{"formula": "clean (111) surface of copper", "case": "intact adsorbed SiMe3(OMe), coverage 1.14 × 10¹⁴ cm⁻²", "xc": "r2SCAN on r2SCAN+rVV10 geometries", "Φ (with adsorbate) [eV]": 3.74}
{"formula": "clean RuAl(110)", "case": "intact adsorbed ZnEt2, coverage 1.00 × 10¹⁴ cm⁻²", "xc": "r2SCAN on r2SCAN+rVV10 geometries", "remark": "at best metastable, as a reacted form is lower", "Φ (with adsorbate) [eV]": 4.11}
{"formula": "clean NiAl(110)", "case": "intact adsorbed BH3, coverage 1.08 × 10¹⁴ cm⁻²", "xc": "r2SCAN on r2SCAN+rVV10 geometries", "Φ (with adsorbate) [eV]": 4.84}
{"formula": "bare Mo(110)", "case": "intact adsorbed Si(nPr)Cl3, coverage 0.89 per nm²", "xc": "r2SCAN on r2SCAN+rVV10 geometries", "remark": "at best metastable, as a reacted form is lower", "Φ (with adsorbate) [eV]": 3.81}